First-principles data

Q: What does r²SCAN+rVV10 give for AgTe3 in I4/mmm?
A: The color coordinate L* is 89, the color coordinate a* is 0.00, the yellowness (b*) is -2 and the chroma C* is 2.